DFT results

crystal  symmetry  method  quadrupole coupling size (Mn) [MHz]  highest NQR line (Mn) [MHz]
NiMnI4  R-3m, rhombohedral  r2SCAN+U+rVV10  3.96  1.19